Simulation summary

We ran r²SCAN on bcc Mo Σ5 (210)[001] symmetrical tilt grain boundary with Ge impurity (solute coverage of one atom per 0.89 nm²) (remark: not checked against measurements) and found that its solute energy at the most stable free-surface site on either side of the fracture, relative to substitutional solution in bulk Mo (negative = segregates) is -2.38 eV.

When Cu at the Mo(110)/TiN(111) coincidence interface with Ti-terminated TiN (one impurity atom per 0.98 nm², near-coincidence match of 14:13 surface cells, in-plane rotation 0.8°, misfit accommodated by straining TiN 0.2% and -2.7%) is calculated with r²SCAN (remark: not checked against measurements; an idealized interface, with no sites tried inside the TiN), the E_seg,FS (solute, bulk Mo substitutional site to Mo fracture surface, negative if bound) is -0.88 eV.

We ran r²SCAN on fluorine at the coincidence-lattice interface between Mo(110) and the N-terminated (000-1) face of wurtzite-structure AlN (one impurity atom per 0.84 nm², near-coincidence match of 6:5 surface cells, in-plane rotation 19.5°, misfit accommodated by straining AlN 1.4% and -0.6%) (remark: not checked against measurements; an idealized interface, with no sites tried inside the AlN; a lower, rearranged form isn't counted; a lower, rearranged form on a fracture surface isn't counted; includes a transfer of charge that parted faces wouldn't have) and found that its E_seg^FS, solute from a bulk substitutional site in Mo to the AlN fracture surface (negative = binding) is -3.63 eV.

We ran r²SCAN on P segregant at the coincidence interface between Mo(110) and β-Si3N4(0001) (one impurity atom per 1.05 nm², near-coincidence match of 15:2 surface cells, in-plane rotation 19.5°, misfit accommodated by straining Si3N4 3.6% and 1.5%) (remark: not checked against measurements; an idealized interface, with no sites tried inside the Si3N4; the fracture surfaces are metastable; includes a transfer of charge that parted faces wouldn't have) and found that its E_seg^FS, solute from a bulk substitutional site in Mo to the Si3N4 fracture surface (negative = binding) is -1.09 eV.

When tungsten at the coincidence-lattice interface between Mo(110) and the Si-terminated (111) face of cubic 3C-SiC (one impurity atom per 0.84 nm², near-coincidence match of 6:5 surface cells, in-plane rotation 19.5°, misfit accommodated by straining SiC 2.3% and 0.2%) is calculated with r²SCAN (remark: not checked against measurements; an idealized interface, with no sites tried inside the SiC; includes a transfer of charge that parted faces wouldn't have), the E_seg^FS, solute from a bulk substitutional site in Mo to the SiC fracture surface (negative = binding) is 2.31 eV.

When manganese at the coincidence-lattice interface of molybdenum (110) with the oxygen-terminated (0001) face of α-quartz SiO2 (one impurity atom per 1.19 nm², near-coincidence match of 17:6 surface cells, in-plane rotation 4.7°, misfit accommodated by straining SiO2 -0.9% and -4.3%) is calculated with r²SCAN (remark: not checked against measurements; an idealized interface, with no sites tried inside the SiO2; the partner has distorted; the conductor would break within itself first; the fracture surfaces are metastable; the bare oxygen-rich face may have a lower form), the E_seg,FS (solute, bulk Mo substitutional site to Mo fracture surface, negative if bound) is -0.87 eV.

We ran r²SCAN on interfacial Ti in the Mo(110)/N-TaN(0001) coincidence interface (N-terminated TaN, WC structure type) (one impurity atom per 1.05 nm², near-coincidence match of 15:14 surface cells, in-plane rotation 0.4°, misfit accommodated by straining TaN 1.4% and -0.7%) (remark: not checked against measurements; an idealized interface, with no sites tried inside the TaN; the fracture surfaces are metastable) and found that its E_seg^FS, solute from a bulk substitutional site in Mo to the TaN fracture surface (negative = binding) is -3.36 eV.

When Si-segregated Mo(110)/Ru(0001) coincidence interface (1 solute per 1.05 nm², 15:16 surface unit cell match, twist angle 24.7°, Ru strain 3% and 0.9%) is calculated with r²SCAN (remark: not checked against measurements; an idealized interface, with no sites tried inside the Ru), the E_seg,FS (solute, bulk Mo substitutional site to Mo fracture surface, negative if bound) is -1.18 eV.

When Cu at the coincidence interface of Mo(110) with Al-terminated α-Al2O3(0001) (one solute atom per 0.77 nm², matched at 11:4 surface cells, rotated by 7.1°, Al2O3 strained by 2.4% and -3.9%) is calculated with r²SCAN (remark: not checked against measurements; an idealized interface, with no sites tried inside the Al2O3; the cell's two interfaces act on each other across the thin layer), the E_seg,FS (solute, bulk Mo substitutional site to Mo fracture surface, negative if bound) is -1.57 eV.

We ran r²SCAN on the Cl impurity at the Mo(110)/bcc-Ta(110) coincidence-site-lattice interface (1 solute per 0.63 nm², 9:8 surface unit cell match, twist angle 19.5°, Ta strain 1.1% and 1.1%) (remark: not checked against measurements; an idealized interface, with no sites tried inside the Ta; an atom of the conductor has entered the other material) and found that its solute energy on the Ta cleavage surface minus that on a substitutional site in bulk Mo (negative means segregation) is -7.91 eV.